When ZrO2 with the monoclinic P21/c crystal structure (clamped to the polar phase's (111) plane at -1% biaxial strain, in its own lowest orientation) is calculated with r²SCAN+rVV10 (remark: the monoclinic phase is strongly distorted), the mean Bader charge of Zr is 2.69 e and the mean Bader charge of O is -1.34 e.